Q: What does r2SCAN give for Sr2YAlO5 (Ima2)?
A: The formation enthalpy is -3.35 eV/atom.

Q: What does r2SCAN give for Gd2GeO5 (P2_1/c)?
A: The modulus of rigidity (G) is 48 GPa and the Young's modulus of elasticity is 126 GPa.

Task: estimate the HSE06 result for CsBa2Be2(BC4O12)(CO3)2 (I-42d).
Answer: computed band gap Eg 6.73 eV

Q: What does r2SCAN+rVV10 give for InTaS4 (P1)?
A: The volume per atom is 22.1 Å3/atom.

Task: estimate the r2SCAN result for TaSi (P2/c).
Answer: net magnetization 0.00 μ_B/atom

Task: estimate the r2SCAN result for Gd3Y13O23 (P1).
Answer: modulus of rigidity (G) 62 GPa and Young's modulus of elasticity 161 GPa

Task: estimate the r2SCAN+rVV10 result for VPt2Sb3 (R-3c).
Answer: net magnetization 0.00 μ_B/atom

Q: What does HSE06 give for Ag2GeO3 (Cmc21) (remark: relaxed again to an a axis 7% longer than its try's)?
A: The frequency of the most intense Raman mode above 50 cm⁻¹ calculated with HSE06 is 791 cm^-1, the HSE06-calculated scattering efficiency S of the strongest Raman band above 50 cm⁻¹ is 286.4 10⁻⁹ per cm and steradian, the total Raman scattering efficiency above 50 cm⁻¹ (HSE06, LO modes excluded) is 569.1 10⁻⁹ per cm and steradian, the HSE06 area fraction of the strongest peak in the Raman spectrum is 50 % and the HSE06 maximum zone-center phonon frequency without the non-analytical term correction is 824 cm^-1.

Task: estimate the r2SCAN+U result for MnSnVO6 (P21/c).
Answer: formation enthalpy -2.07 eV/atom

Task: estimate the r2SCAN result for Ti3Cr3GaGe2 (P-6).
Answer: formation enthalpy -0.37 eV/atom

Task: estimate the r2SCAN+rVV10 result for InNbF8 (Cmmm).
Answer: volume per atom 13.0 Å3/atom

Task: estimate the r2SCAN+DMFT at 600 K, paramagnetic result for SrTcO3 (Pnma) (double counting: following, bands: r2scan, kelvin: 600).
Answer: largest dynamically screened local magnetic moment along a single axis in the paramagnetic phase (DMFT) 2.47 μ_B and maximum DMFT instantaneous local moment √⟨m_z²⟩ 2.73 μ_B

Q: What does r2SCAN give for Sr5GeAs2 (Pnma)?
A: The volume per atom is 32.9 Å3/atom.

Task: estimate the r2SCAN result for CaPd2O2(SeO4) (P-1).
Answer: computed band gap Eg 0.19 eV

Q: What does r2SCAN give for AgGeF3 (C2/m)?
A: The formation enthalpy is -1.91 eV/atom.

Q: What does r2SCAN+rVV10 give for ScSbN (P4/nmm)?
A: The volume per atom is 18.9 Å3/atom.

Task: estimate the r2SCAN result for Co3Pd4Be5 (P4/mmm) (remark: the magnetic order is undecided).
Answer: largest local moment 2.14 μ_B, magnetization 0.47 T, absolute DOS spin polarization at EF 28 % and energy of the lowest non-ferromagnetic order relative to the ferromagnetic state 0.0 meV per magnetic atom

Task: estimate the r2SCAN result for Fe2AgGe (P-3).
Answer: mass density 8.52 g cm⁻³, energy above the lowest-energy combination of other phases 56 meV/atom, atomisation energy per atom 4.01 eV/atom and Fermi-level density of states 0.46 per eV per atom

Task: estimate the r2SCAN+rVV10 result for Y3RuSb6 (P2_1/c).
Answer: net magnetization 0.00 μ_B/atom

Q: What does r2SCAN give for VCr2Cu (Cmme)?
A: The volume per atom is 12.7 Å3/atom.

Task: estimate the the RPA on formation and cohesion (on r2SCAN's orbitals) result for Rh(NO2)3 (R3).
Answer: E_f (RPA) -0.22 eV/atom and E_coh (RPA) 3.69 eV/atom

Q: What does r2SCAN give for MgPdCu (P3)?
A: The volume per atom is 14.3 Å3/atom.

Task: estimate the r2SCAN+rVV10 result for In2TeSe5 (P1).
Answer: volume per atom 28.6 Å3/atom

Q: What does r2SCAN+U give for Na2AgCr2O8 (P2_1/c)?
A: The mass density is 3.39 g cm⁻³ and the energy above the lowest-energy combination of other phases is 39 meV/atom.